DFT results

PBEsol predicts that the point defect In(Mg) in MgSn₂ (P6̄2m, No. 189) (1/12 substitution) has a mean density of states in a window of roughly ±0.4 eV centred on EF of 0.511 states/eV per atom.

r²SCAN gives the point defect Hg(Ga) in TiCoPdGa (F4̄3m, No. 216) (1/8 substitution) (remark: doubtful: the cells may be in different spin or electronic states, so their differences needn't come from the stated change) a net spin magnetization integrated over the cell of 14.31 μ_B.